Formula & Case & Method & Remark & Enthalpy at 298 K relative to the separated reactants [kJ/mol] \\
\hline
intermediate formed when Ni(CH₂CHCH₂)₂ undergoes gas-phase ligand exchange with BH₃ to yield NiH(CH₂CHCH₂) and BH₂CH₂CHCH₂ & singlet, with both the reactant and the product bonds & PW6B95-D3(BJ)//ωB97X-D3(BJ) & not checked against measurements & -109.8 \\
reactant complex of the gas-phase reaction Hf(CH3O)3Cp + B(OH)(OSiH3)2 → Hf(OB(OSiH3)2)(CH3O)2Cp + CH3OH & singlet; second reactant: a molecular model of boron's hydroxyl; surface modeled: silica & ωB97M-V//ωB97X-D3(BJ) & not checked against measurements & -84.4 \\
the reactant complex of the gas-phase insertion MoO2Cl2 + SiCl2 → MoO2(SiCl3)Cl & singlet & PBE0-D3(BJ)//ωB97X-D3(BJ) & not checked against measurements & -49.2 \\
intermediate formed when Nb(CH₃O)₅ undergoes gas-phase ligand exchange with BH₃ to yield NbH(CH₃O)₄ and BH₂OCH₃ & singlet, with both the reactant and the product bonds & ωB97M-V//ωB97X-D3(BJ) & not checked against measurements & -139.2 \\
gas-phase association complex of WF₆ and Si(NH₂)₄ preceding formation of W(NHSi(NH₂)₃)F₅ with loss of HF & singlet; second reactant: a molecular model of an amino group; surface modeled: silicon nitride & PW6B95-D3(BJ)//ωB97X-D3(BJ) & not checked against measurements & -54.5 \\
the reactant complex of the gas-phase protolysis Ir(acac)(CO)2 + HCOOH → Ir(HCOO)(CO)2 + Hacac & singlet; Hacac: acetylacetone (enol), acac: acetylacetonate & PW6B95-D3(BJ)//ωB97X-D3(BJ) & not checked against measurements & -25.8 \\
product complex for the gas-phase ligand-exchange reaction TaF₅ + AlH₃ → TaHF₄ + AlH₂F & total electron spin 0 & PW6B95-D3(BJ)//ωB97X-D3(BJ) & not checked against measurements & -141.4 \\
reactant complex of the gas-phase oxygen transfer Ir(EtCp) + N2O → IrO(EtCp) + N2 & triplet state & PBE0-D3(BJ)//ωB97X-D3(BJ) & not checked against measurements; strong spin-orbit coupling is left out & -142.9 \\